First-principles data

compound & case & functional & length of the new Si-Si bond in the product [Å] & length of the new H-Si bond in the product [Å] \\
\hline
Si(110), with one H on each top Si atom & reaction Si3H8 → SiH(SiH3)2* + H* (opening one of the surface's Si-Si bonds), 1.25 nm² cell & r2SCAN+rVV10 & 2.37 & 1.49 \\